Formula, Symmetry, System, Functional, Remark, A_iso(¹⁷⁷Hf) [MHz], ¹⁷⁷Hf anisotropic hyperfine parameter b (A∥ = a + 2b) [MHz]
HfO2, "Pca21, #29", "lanthanum-zirconium pair (La(Hf)–Zr(Hf)), charge 0, spin 1/2, about C1 symmetry, nucleus: Hf with 7 O at 2.01 to 2.32 Å, 2.09 Å from the atom with the most spin", DD-PBE0 on HSE06 geometries, "a lower, rearranged state exists; the electron may be partly the host's own; the isotropic part lacks core polarization", -23.1, -1.00
HfZrO4, "Pc, #7", "fluorine-lanthanum pair (F(O)–La(Zr)), polar orthorhombic phase, Hf and Zr in alternate (001) planes, charge +1, spin 1/2, on the O site with 2 Hf and 1 Zr at a mean 2.11 Å, about C1 symmetry, nucleus: Hf with 7 O at 2.01 to 2.33 Å, 2.09 Å from the atom with the most spin", PBEsol on HSE06 geometries, "a lower, rearranged state exists; the isotropic part lacks core polarization", -16.0, -0.79